{"formula": "silicon (Si)", "sg": "Fd-3m", "case": "decohesion at a (111) layer of interstitial copper atoms, Γ_Cu = 1.95 nm⁻² (1 per 4 primitive 2D cells), cell charge q = 0, cleaved between atomic planes spaced by 2.36 Å", "xc": "r²SCAN+rVV10 on r²SCAN geometries", "remark": "not checked against measurements", "change in rigid work of separation per Cu atom relative to the pure crystal [eV]": -0.80, "σ_max of the rigid traction–separation curve (estimated at the r²SCAN peak position) [GPa]": 20.8, "peak traction change Δσ_max/σ_max,0 relative to the pure crystal (estimated at the r²SCAN peak opening) [%]": -8.8}
{"formula": "(La, Ta) co-doped TiO₂ in the α-PbO₂ structure (1 La and 1 Ta on Ti sites per 16 f.u.)", "case": "most favorable arrangement found, no external stress", "xc": "LDA", "remark": "the same calculation in r2SCAN+rVV10 missed its lab check; the rutile cell is partly reconstructed; the rutile cell can't hold a distortion that may lower it; the α-PbO2-type cell is partly reconstructed; these methods wrongly put other TiO2 phases below rutile; the α-PbO2-type cell's phonons weren't tested", "E − E_rutile [meV per formula unit]": -80.4}
{"formula": "a shorted capacitor of wurtzite Al0.67Sc0.33N (0001) between Pt(110) electrodes", "case": "8 cation planes thick, ordered alloy with zigzag chains of the rarer cation, fcc Pt strained to fit the film, abrupt single-domain model", "xc": "PBEsol on r²SCAN+rVV10 geometries", "remark": "the same calculation in r2SCAN+rVV10 missed its lab check; the electrode is strained by up to 6.5%; includes any change in the interface's bonding", "ΔΦ_B for electrons (P away from electrode − P toward electrode) [eV]": 0.14}
{"formula": "amorphous mixed oxide of indium, gallium and zinc in the atomic proportions 1:3:6", "case": "Zn atom (with a share of the trapped electrons; neighbours O at 1.96, 1.98 and 2.03 Å; nearest metal Ga at 2.52 Å; 1.53 Å from the defect) at an O vacancy (charge 0; the missing O was bonded to 1 Ga and 3 Zn; nearest metals Zn at 1.5 Å, Ga at 1.5 Å, Zn at 2.0 Å, Zn at 2.3 Å and Zn at 3.4 Å)", "xc": "r²SCAN", "remark": "not checked against measurements; a learned potential made the glass; with the core hole its sign may differ", "initial-state chemical shift of the Zn 1s binding energy from its mean in the defect-free film [eV]": 0.59, "initial-state zinc 1s core-electron binding energy minus that of the same atom without the defect [eV]": 0.85}
{"formula": "6-atom Rh cluster on TiN(111), with a full layer of O in the places of the next N, and H on one O in three", "case": "most favorable stacked or standing-up configuration", "xc": "r²SCAN+rVV10", "remark": "the program warned about an electronic state; an idealized termination", "shortest Rh-Rh distance in the cluster [Å]": 2.45, "d_min to surface O [Å]": 2.08, "sum of the Bader charges of the cluster atoms [e]": 0.50, "net Hirshfeld spin moment of the cluster [μ_B]": 8.5, "adhesion energy of the cluster to the support, without cluster relaxation energy (positive = attractive) [eV]": 3.60}
{"formula": "non-crystalline Ga₂O₃", "case": "O atom (bonded to 3 Ga; 1.57 Å from the defect) at interstitial H (charge +1; as a hydroxyl; nearest metals Ga at 2.4 Å, Ga at 2.5 Å, Ga at 2.6 Å, Ga at 2.6 Å and Ga at 2.7 Å)", "xc": "r²SCAN", "remark": "not checked against measurements; a learned potential made the glass; without the cell's charged background, about 0.2 eV higher per unit of positive charge; with the core hole its sign may differ", "initial-state chemical shift of the O 1s binding energy from its mean in the defect-free film [eV]": 0.30, "initial-state oxygen 1s core-electron binding energy minus that of the same atom without the defect [eV]": 0.46}
{"formula": "a-SiO₂ (4.1 Si-CH₃/nm²)", "case": "C atom (in CO2; bonded to 2 O, and to C of the surface) of reacted CO2 (turned into C2H3O2 (with CH3 from the slab, on Si)), 0.69 nm⁻² coverage", "xc": "HSE06 ΔSCF on r²SCAN+rVV10 geometries", "remark": "its lab check passed, but had no case like this; one small patch, and a learned potential made the glass; other products may be lower", "C 1s binding energy (referenced to the vacuum level of the adsorbate-free surface, calibrated to one measured line) [eV]": 294.25}
{"formula": "supported In_4 cluster on a single layer of WSe₂", "case": "most stable configuration found, no reaction with the surface", "xc": "GGA-PBEsol", "remark": "the same calculation in r2SCAN+rVV10 missed its lab check", "energy gain per atom on clustering of isolated adatoms (positive if clustering is favourable) [eV]": 0.77, "single-atom removal energy, referenced to an isolated adatom on the surface [eV]": 1.59, "mean adsorption energy per atom relative to free atoms (positive = exothermic) [eV]": 1.74, "fragmentation energy into adsorbed clusters of 2 and 2 atoms [eV]": 1.95}
{"formula": "pristine TiC(100)", "case": "reaction BuSH → C4H9S* + H* (by C-H scission; BuSH = butanethiol), lateral cell area: 1.21 nm²", "xc": "RPBE//r²SCAN+rVV10", "remark": "r2SCAN+rVV10 missed its lab check on barriers", "transition-state energy relative to the adsorbed state [eV]": 1.43, "apparent activation energy relative to the separated reactants [eV]": 1.53}
{"formula": "a regular As-As bond near the interface of Al2O3 on As-terminated In0.5Ga0.5As(001)", "case": "1.2 Å into the In0.5Ga0.5As from interface 1, the upper As-terminated (001) face of In0.5Ga0.5As against Al2O3, total charge 0, reaction: among the atoms of As-As + H2, a step that breaks As-As and H-H and forms As-H and As-H", "xc": "RPBE", "remark": "one path at one site in one model; a more direct path may be much lower; not checked against measurements", "forward barrier height [eV]": 0.98, "reverse activation energy [eV]": 0.58}
{"formula": "ruthenium (Ru)", "sg": "P6₃/mmc", "case": "under [0001] uniaxial tensile stress", "xc": "RPBE", "remark": "the same calculation in r2SCAN missed its lab check; in r2SCAN an instability sets in before the peak", "ideal tensile strength (first maximum of the true stress) [GPa]": 46.8}
{"formula": "dissociation of adsorbed SiCl₂SiCl₃ into adsorbed SiCl₃ and SiCl₂ on Si-terminated C49 TiSi₂(021) (lattice parameters a < c < b)", "xc": "harmonic transition-state theory on optB88-vdW//rev-vdW-DF2", "remark": "the same calculation in rev-vdW-DF2 missed its lab check on barriers", "log10(k_f/s⁻¹) at 200 °C": 5.9, "log10(k_f/s⁻¹) at 300 °C": 7.1, "log10(k_f/s⁻¹) at 400 °C": 8.0, "log10 of the reverse rate constant in s⁻¹ at 300 °C, per site at unit coverages": 2.4}